Calculated properties

thermal W ALD on W(110) with W((CH3)3CN)2(N(CH3)2)2 as the precursor and then HCOOH as the co-reactant, doses: 10 Pa for 2 s then 100 Pa for 10 s, with 5 s purges
functional: a mean-field microkinetic model on RPBE//rev-vdW-DF2 (worse than guessing on published processes)
remark: this model missed its lab check; the model has no sink for the precursor's carbon, so any that stays limits growth; saturation is unsure, as dense layers rebuild the surface; no growth of W, with solid W17O47 favoured; that may be false, as this functional puts deposition too far uphill
net W deposition per ALD cycle at 100 °C: 0.00 atoms/nm²
net W deposition per ALD cycle at 200 °C: 0.00 atoms/nm²
net W deposition per ALD cycle at 300 °C: 0.00 atoms/nm²
net W deposition per ALD cycle at 400 °C: 0.00 atoms/nm²